DFT results

r2SCAN+rVV10 predicts that a single Ru adatom on one layer of pseudomorphic Zn on Cu(100) (remark: the adatom is metastable, as it's lower once it enters or rearranges the surface; the adatom is partly embedded, or the surface buckles under it; functionals disagree on its spin; the added element's arrangement is assumed) has a shortest adatom–Zn bond length at the global-minimum site of 2.46 Å, an adatom height at the lowest-energy site, relative to the outermost atom of the clean surface of 1.63 Å, a net Bader charge at the lowest-energy adsorption site of -0.28 e and a magnitude of the Hirshfeld atomic spin population N↑ − N↓ of the adatom at the minimum-energy site of 1.73 μ_B.